{"formula": "Bi5TiNbWO15", "sg": "Cc", "case": "neutral O vacancy", "xc": "r2SCAN", "change in net magnetic moment per vacancy [μ_B]": 0.00}
{"formula": "tetragonal LaNiGeN", "sg": "P4/nmm", "case": "V_N (q = 0) defect", "xc": "r2SCAN", "change in net magnetic moment per vacancy [μ_B]": 0.33}
{"formula": "orthorhombic Cu2GeTe2Se", "sg": "Imm2", "case": "V_Se (q = 0) defect", "xc": "r2SCAN", "change in net magnetic moment per vacancy [μ_B]": 0.00}
{"formula": "rocksalt TaC", "case": "V_C (q = 0) defect", "xc": "r2SCAN", "change in net magnetic moment per vacancy [μ_B]": 0.00}
{"formula": "monoclinic hafnium tantalum carbide (Hf2TaC3)", "sg": "C2/m", "case": "V_C (q = 0) defect", "xc": "r2SCAN", "change in net magnetic moment per vacancy [μ_B]": 0.00}
{"formula": "monoclinic Fe2Co5 intermetallic", "sg": "C2/m", "case": "V_Co (q = 0) defect", "xc": "r2SCAN", "change in net magnetic moment per vacancy [μ_B]": -1.99}
{"formula": "monoclinic hafnium zirconium carbide (Hf5ZrC6)", "sg": "C2/m", "case": "V_C (q = 0) defect", "xc": "r2SCAN", "change in net magnetic moment per vacancy [μ_B]": 0.00}
{"formula": "Cd4ZnSe5", "sg": "R3m", "case": "neutral Cd vacancy", "xc": "r2SCAN+rVV10", "change in net magnetic moment per vacancy [μ_B]": 0.00}
{"formula": "cubic hafnium titanium carbide (Hf3TiC4)", "sg": "Pm-3m", "case": "V_C (q = 0) defect", "xc": "r2SCAN", "change in net magnetic moment per vacancy [μ_B]": 0.00}
{"formula": "clinopyroxene MgGeO3", "case": "V_Ge (q = 0) defect", "xc": "r2SCAN", "change in net magnetic moment per vacancy [μ_B]": 0.00}
{"formula": "hexagonal BaPtAu intermetallic", "sg": "P-6m2", "case": "V_Au (q = 0) defect", "xc": "r2SCAN", "change in net magnetic moment per vacancy [μ_B]": 0.00}
{"formula": "rhombohedral Fe7Ga6 intermetallic", "sg": "R-3m", "case": "V_Fe (q = 0) defect", "xc": "r2SCAN", "change in net magnetic moment per vacancy [μ_B]": -2.07}
{"formula": "triclinic lithium copper tungsten oxide (Li2CuW2O8)", "sg": "P-1", "case": "V_O (q = 0) defect", "xc": "r2SCAN+U", "change in net magnetic moment per vacancy [μ_B]": 0.13}
{"formula": "monoclinic Co2P2O7", "sg": "P21/c", "case": "V_O (q = 0) defect", "xc": "r2SCAN+U", "change in net magnetic moment per vacancy [μ_B]": 0.00}
{"formula": "MgCd3Te4", "sg": "P-43m", "case": "neutral Cd vacancy", "xc": "r2SCAN+rVV10", "change in net magnetic moment per vacancy [μ_B]": 1.18}
{"formula": "wurtz-kesterite Li2ZnSnSe4", "case": "V_Zn (q = 0) defect", "xc": "r2SCAN", "change in net magnetic moment per vacancy [μ_B]": 0.00}
{"formula": "HfTi2N2", "sg": "Immm", "case": "neutral N vacancy", "xc": "r2SCAN", "change in net magnetic moment per vacancy [μ_B]": 0.00}
{"formula": "monoclinic AgHgAsS3", "sg": "Cc", "case": "V_S (q = 0) defect", "xc": "HSE06", "change in net magnetic moment per vacancy [μ_B]": 0.00}
{"formula": "tetragonal gallium aluminum antimonide (GaAlSb2)", "sg": "P-4m2", "case": "V_Ga (q = 0) defect", "xc": "r2SCAN", "change in net magnetic moment per vacancy [μ_B]": 1.04}
{"formula": "thortveitite (Sc2Si2O7)", "sg": "C2/m", "case": "neutral O vacancy", "xc": "r2SCAN", "change in net magnetic moment per vacancy [μ_B]": 0.00}
{"formula": "orthorhombic La6BO6N3", "sg": "Cmcm", "case": "V_N (q = 0) defect", "xc": "r2SCAN", "change in net magnetic moment per vacancy [μ_B]": 0.00}
{"formula": "Sr8Cu3In4N5", "sg": "Immm", "case": "neutral N vacancy", "xc": "r2SCAN", "change in net magnetic moment per vacancy [μ_B]": 0.00}
{"formula": "orthorhombic Sc6Au5Zn intermetallic", "sg": "Cmmm", "case": "V_Sc (q = 0) defect", "xc": "r2SCAN", "change in net magnetic moment per vacancy [μ_B]": 0.00}
{"formula": "monoclinic rubidium titanium oxide (Rb2Ti6O13)", "sg": "C2/m", "case": "V_O (q = 0) defect", "xc": "r2SCAN", "change in net magnetic moment per vacancy [μ_B]": 0.00}
{"formula": "palmierite-type Ba3V2O8", "case": "v_V (q = 0) defect", "xc": "r2SCAN", "change in net magnetic moment per vacancy [μ_B]": 1}
{"formula": "rhombohedral calcium zirconium oxide (CaZrO3)", "sg": "R3c", "case": "V_Zr (q = 0) defect", "xc": "r2SCAN", "change in net magnetic moment per vacancy [μ_B]": 0.00}
{"formula": "orthorhombic rubidium thallium selenide (RbTlSe3)", "sg": "Cmc21", "case": "V_Se (q = 0) defect", "xc": "r2SCAN", "change in net magnetic moment per vacancy [μ_B]": 0.00}
{"formula": "monoclinic K2(H3PO4)(SeO4)", "sg": "Pc", "case": "V_O (q = 0) defect", "xc": "HSE06", "change in net magnetic moment per vacancy [μ_B]": 0.00}
{"formula": "monoclinic thorium tin nitride (Th3Sn2N2)", "sg": "C2/m", "case": "V_N (q = 0) defect", "xc": "r2SCAN", "change in net magnetic moment per vacancy [μ_B]": 0.00}
{"formula": "Hf4AlC2N", "sg": "P63/mmc", "case": "neutral N vacancy", "xc": "r2SCAN", "change in net magnetic moment per vacancy [μ_B]": 0.00}
{"formula": "cubic CdIn2S4", "case": "V_Cd (q = 0) defect", "xc": "r2SCAN", "change in net magnetic moment per vacancy [μ_B]": 0.00}
{"formula": "tetragonal palladium selenide (PdSe)", "sg": "P42/m", "case": "V_Se (q = 0) defect", "xc": "r2SCAN+rVV10", "change in net magnetic moment per vacancy [μ_B]": 0.00}